Simulation summary

When a trivalent silicon defect (neighbors: 2 Ge + 1 O) near the interface of Si-lattice-matched strained Si0.75Ge0.25(001) with a HfO2-on-SiO2 dielectric (0.4 Å into the Si0.75Ge0.25 from interface 4, the lower (001) face of Si0.75Ge0.25 against SiO2, total charge +1, reaction: Si-H → bare Si + H on a nearby anion) is calculated with hybrid DFT (HSE06) (remark: one path at one site in one model; the products have a lower arrangement; this method missed its lab check), the E_final (ref. neutral passivated site + h⁺ at the Si0.75Ge0.25 VBM) is 2.38 eV.